First-principles data

crystal, system, theory, remark, result
adsorbed RuO4 on β-Ga2O3(010) after fluorination to 2.9 terminal plus 8.7 bridging F per nm², 0.73 intact molecules per nm², r²SCAN+rVV10, "the surface is metastable, as it has a lower form", shortest adsorbate–surface O–Ga distance 2.01 Å; largest Ru-O bond length change upon adsorption 0.049 Å
"O adatom on OH/H-terminated GaN(10-10) (one OH per top Ga, one H per top N)", surface coverage 1.01 /nm², r²SCAN+rVV10, a bond of the surface opens, shortest adsorbate–surface O–Ga distance 1.82 Å; shortest adsorbate–surface O–N distance 1.43 Å